We ran r2SCAN meta-GGA on a Zn atom (neighbours O at 1.86 and 1.89 Å; nearest metal Ga at 2.79 Å; 1.39 Å from the defect) at an O vacancy with one H 3.9 Å away (charge 0; as H on metal; the missing O was bonded to 2 Ga and 1 Zn; the metals nearest to the vacant site are Zn at 1.4 Å, Ga at 1.9 Å, Ga at 2.3 Å, Zn at 3.1 Å and Zn at 3.7 Å) in amorphous In-Ga-Zn oxide (In:Ga:Zn = 1:3:2) (remark: not checked against measurements; a learned potential made the glass; the isotropic part lacks core polarization; this form is never the stable one in HSE06) and found that its Fermi contact term a_iso for ⁶⁷Zn is 178 MHz, its principal value of A(⁶⁷Zn) with the smallest magnitude is 164 MHz, its principal ⁶⁷Zn HFCC (middle in magnitude) is 172 MHz and its ⁶⁷Zn HFC tensor principal value of greatest magnitude is 197 MHz. When N-site O paired with a N antisite on the B site in h-boron nitride in P6₃/mmc, no. 194 (at the measured lattice, charge 0, spin 1/2, about Cs symmetry, nucleus: B with 3 N at 1.44 to 1.45 Å, 3.25 Å from the atom with the most spin) is calculated with r²SCAN on HSE06 geometries, the ¹¹B nuclear quadrupole coupling eQV_zz/h is 3.75 MHz and the atomic spin population (Voronoi partitioning) is 0.001 electrons. When In-site Mo in bixbyite indium oxide (charge +2, spin 1/2, on the In site with 6 O at a mean 2.19 Å, about C2 symmetry, nucleus: In with 6 O at 2.10 to 2.30 Å, 3.87 Å from the atom with the most spin, mean of 2 alike) is calculated with HSE06 hybrid DFT (remark: the isotropic part lacks core polarization), the ¹¹⁵In isotropic hyperfine constant is 20.0 MHz and the b(¹¹⁵In) (A∥ = a + 2b) is 0.82 MHz. We ran r2SCAN meta-GGA on a N-site vacancy paired with Al-site B in aluminum nitride (AlN) (total magnetic moment 1 μB for q = 0 and 0 μB for q = -1) and found that its total mass-weighted distortion ΔQ (0/-1) is 4.55 amu^½ Å and its max. atomic displacement, 0/-1 is 0.96 Å. When the band of the bend of OH bonded to Si (mixed with the motion of the slab's own bonds; the higher in wavenumber of 2 such; one mode per cell) at the reacting site before the step O-H* + SiHCl3 → O-SiHCl2* + HCl on SiO₂ (amorphous, surface OH: 4.1 nm⁻²) (lateral cell size 1.5 nm²) is calculated with rev-vdW-DF2 (remark: such values missed their lab check in r2SCAN+rVV10; one small patch, and a learned potential made the glass; less sure, as it couples to atoms that were held), the harm. freq. is 852 1/cm. When aqueous-phase scission of the germanium–selenium bond in GeH₂(OH)-SeGeH₃ (a molecular model for GeSe) by the OH⁻ ion (reactants plus 3 explicit H2O, etchant conc. 1 M, direct non-adduct route) is calculated with LC-ωPBE-D3(BJ)/SMD//B3LYP-D4 (remark: this method missed its lab check), the ΔG_RC relative to isolated reactants (T = 25 °C) is 6.9 kJ/mol, the Gibbs energy of activation Δ‡G at 25 °C referenced to the separated reactants (Ge–O bond making, Ge–Se bond breaking, hydrogen transfer) is 46.5 kJ/mol and the free energy of the product complex with respect to the isolated reactants at 25 °C is -14.6 kJ/mol. When substitutionally Sn-doped MgZnO₂ (Pmc21, 12.5% of Zn sites, 2.6×10²¹ cm⁻³) (long-range-ordered alloy, regularly spaced neutral dopants, constrained to the pristine r2SCAN cell, no SO coupling) is calculated with LAK on r²SCAN geometries (remark: not checked against measurements; the host is distorted throughout the cell), the theoretical first moment of the second-lowest in-gap impurity band, measured from the VBM is 1.60 eV, the theoretical lower edge of the second-lowest in-gap impurity band relative to the valence band maximum is 1.16 eV, the theoretical top of the second-lowest impurity band in the gap above the valence band edge is 1.77 eV, the occupation of the second-lowest in-gap impurity band is 100 %, the Sn projection of the second impurity band up from the bottom of the gap is 28 % and the tin-neighbour weight of the 2nd-lowest impurity band in the gap is 50 %. When Fe on Ga's site next to interstitial N in wurtzite GaN in P63mc (net spin 3 μB at charge +1 and 4 μB at charge 0, in a metastable form at charge +1) is calculated with DD-r²SCAN (remark: may be a broken-symmetry spin state), the (1+/0) charge transition level above the VBM is 1.85 eV and the (1+/0) charge transition level below the CBM is 1.84 eV. When Mg-site Tc in magnesium oxide (MgO) (total magnetic moment 2 μB for q = +1 and 1 μB for q = 0) is calculated with r²SCAN + one-dimensional multiphonon theory with HSE06 coupling (remark: the carrier changes its orbital on the way; from an extrapolated curve; other routes probably dominate; such values missed their lab check badly, and real capture can be far faster), the σ_n (direct multiphonon, 300 K, q = +1) is 3.1e-23 cm². When O interstitial near the interface of SiO₂ and Si₀.₇₅Ge₀.₂₅(001) strained to Si (3.7 Å from interface 2 on the a-SiO₂ side, q = 0: 1 O + 1 Si neighbours, q = -2: 2 Si neighbours) is calculated with HSE06 hybrid DFT (remark: one site in one model; the defect moves or rebonds away from this site; its depth differs with its charge; this method missed its lab check), the effective U for charge state -1 is 0.70 eV. We ran r²SCAN on HSE06 geometries on Mn at an interstitial site in zinc-blende Si₀.₅Ge₀.₅ (an ordered alloy, charge 0, spin 3/2, about C3v symmetry, nucleus: Si with 4 Ge at 2.38 to 2.40 Å, 4.64 Å from the atom with the most spin, mean of 3 alike) (remark: the ground state is unsure; the isotropic part lacks core polarization) and found that its isotropic ²⁹Si hyperfine parameter A_iso is -5.04 MHz and its anisotropic ²⁹Si hyperfine constant b (A∥ = a + 2b) is -0.41 MHz. When the band of the bend of SH bonded to Ge (the higher in wavenumber of 2 such; one mode per cell) at the reacting site before the step S-H* + HfCl4 → S-HfCl3* + HCl on dimerized Ge(100)-(2×1) slab with one Ge–SH and one Ge–H bond per dimer (all Ge–SH on the same side of the row) (lateral cell size 1.3 nm²) is calculated with r²SCAN+rVV10 (remark: not checked against measurements), the surface-normal component of the infrared intensity per cell is 0.3 km/mol. When interfacial Zr at coincident Mo(110)/TiN(001) (area per solute 0.84 nm², supercell with 12:10 surface cells, rotation angle 26.2°, in-plane strains in TiN of -1.9% and -4.1%) is calculated with r2SCAN meta-GGA (remark: this method missed its lab check; an idealized interface, with no sites tried inside the TiN; the fracture surfaces are metastable), the Rice-Wang change in cleavage work per impurity atom (negative when embrittling), impurity left on the Mo side of the cleaved interface is -0.42 eV and the change in work of separation per unit area (solute on the Mo fracture surface) is -0.08 J/m². When Ca on Al's site next to a vacancy of O in α-Al2O3 in R-3c (charge +2, spin 1/2, about C1 symmetry, nucleus: Ca with 8 O at 2.10 to 2.79 Å, part of the defect, 2.78 Å from the atom with the most spin) is calculated with PBEsol on HSE06 geometries, the calcium-43 NQCC is -6.70 MHz and the atomic spin population (Voronoi partitioning) is 0.000 electrons. When In-site-doped InAs (F-43m) with 5.6×10²⁰ Mn atoms per cm³ (3.12% of that sublattice) (regular array of uncharged dopant atoms, r2SCAN+rVV10-optimized cell of the undoped host, spin-orbit effects omitted) is calculated with TASK on r²SCAN geometries (remark: the same calculation in HSE06 missed its lab check), the theoretical doped-minus-undoped band gap difference using the host-like band edges is 0.044 eV. When Zr-site Tc in monoclinic zirconia (charge +1, spin 1, about C1 symmetry, nucleus: Tc with 7 O at 1.92 to 2.17 Å, part of the defect and with the most spin) is calculated with r²SCAN on HSE06 geometries (remark: transition-metal guests' couplings missed their lab check; the orbital term is left out, and may be large), the ⁹⁹Tc Fermi-contact hyperfine constant is -310 MHz and the ⁹⁹Tc dipolar hyperfine constant b (A∥ = a + 2b) is 34.8 MHz. When gas-phase protolytic ligand exchange between HfCl₄ and (CH₃)₂NNH₂ forming Hf(CH₃N(CH₃)NH)Cl₃ and HCl is calculated with r²SCAN-D4//ωB97X-D3(BJ) (remark: the same calculation in ωB97M-V missed its lab check on transition metals' reaction enthalpies), the enthalpy of reaction at 298 K is 15.6 kJ/mol. We ran detailed balance with unit sticking on rev-vdW-DF2 on NO adsorbed on Rh(100) (remark: this method missed its lab check on binding energies) and found that its lg(k_des/s⁻¹) at T = 200 °C is -12.1, its lg(k_des/s⁻¹) at T = 300 °C is -7.2 and its lg(k_des/s⁻¹) at T = 400 °C is -3.7. When the reaction Ir(CH2CCH2)(CO)3* → Ir(CO)3* + CH2CCH2* on Ir(111) precovered with 6.2 CH3C per nm² (1.61 nm² cell) is calculated with RPBE//rev-vdW-DF2 (remark: this method puts whole depositions too far uphill; an adsorbed state may be short-lived), the reaction energy with each species adsorbed separately is -0.79 eV. When Si-site Er in zircon-type hafnium silicate is calculated with r2SCAN meta-GGA (remark: this charge state isn't settled), the Bader charge on Er for defect charge state q = +3 is 2.11 e, the Bader charge on Er for defect charge state q = +2 is 2.12 e and the Bader charge on Er for defect charge state q = -1 is 2.08 e. When La on Hf's site next to Zr on Hf's site in monoclinic HfO2 in P21/c (charge 0, spin 1/2, about C1 symmetry, nucleus: Hf with 7 O at 2.03 to 2.22 Å, 3.12 Å from the atom with the most spin) is calculated with HSE06 hybrid DFT, the atomic spin population (Voronoi partitioning) is -0.004 electrons and the d-orbital spin population in the atom's PAW sphere is -0.003 electrons. When reacted MeSO3H (split into CH3O3S (on Cu) and H (on O)) on clean Cu₂O(111) slab (adsorbate coverage of 0.81 per nm²) is calculated with r²SCAN on r²SCAN+rVV10 geometries (remark: another termination may be more stable; the surface is metastable, as it has a lower form; includes a rearrangement of the slab; other products may be lower), the E_vac(with adsorbate) − E_vac(without adsorbate) is -0.52 eV. We ran r²SCAN-D4/SMD//B3LYP-D4 on the reaction of the silicon oxynitride model cluster Si(OH)₃-OSi(NH₂)₃ with aqueous OH⁻ to break the Si–O bond (plus 3 explicit H2O, etchant conc. 1 M, proceeding associatively) (remark: this method missed its lab check) and found that its activation free energy at 25 °C (largest rise from the reactants or any earlier minimum) is 61.9 kJ/mol and its per-bond log10 TST rate (rate in s⁻¹) for 1 M etchant at T = 25 °C is 2.0. When vacancy-assisted Os migration in ruthenium monosilicide (RuSi) in Pm-3m, no. 221 (Os substituting for Si together with an Si vacancy as the initial state, whose lowest-energy solute-vacancy complex places Os on an Ru site) is calculated with optB86b-vdW on r²SCAN geometries (remark: the same calculation in r2SCAN missed its lab check; may not be converged with the cell's size), the E_a for diffusion at constant c_v is 1.12 eV.